First-principles data

1. bare Ru(0001) surface, surface Ru atom (bonded to H and 9 Ru, and to C of the adsorbate; level with the adsorbate-free surface's top heavy atom; one of 3 alike) beside reacted RuCp2 (split into C10H9Ru (on Ru) and H (on Ru)), adsorbed at a surface density of 0.99 × 10¹⁴ per cm²: PBEsol ΔSCF on r2SCAN+rVV10 geometries (remark: its lab check passed, but had no case like this; other products may be lower) binding energy E_b of the ruthenium 3d5/2 level with respect to the Fermi energy after calibration to one experimental line 279.81 eV, XPS chemical shift of Ru 3d5/2 from the substrate component -0.18 eV